rVV10 gives C2H4N2Se2 in P2_1/c an atomic volume of 14 Å³/atom.
HSE06+D3 predicts that InSH in Pm (-2% uniaxial strain along [001]) has a distance from sulfur to the furthest atom in its first coordination sphere of 2.515 Å and an average lateral strain of 0.470 %.